At the PET-OMat-S (machine-learned potential) level, alpha-germanium(IV) nitride (biaxial ε_∥ = +0.5%, (0001) plane) shows an energy relative to the unstrained cell of 0.678 meV/atom and a mean in-plane stress, positive in tension of 1.682 GPa.